DFT results

Crystal & Space group & Case & Functional & Net spin moment of the cell [μB] & Largest spin moment on one atom [μB] \\
\hline
monoclinic Cd3Ga2GeO8 & Cm, No. 8 & neutral missing cadmium atom (VCd) (site 3 of 3), supercell of 28 atoms & DFT-r2SCAN & 2 & 0.602 \\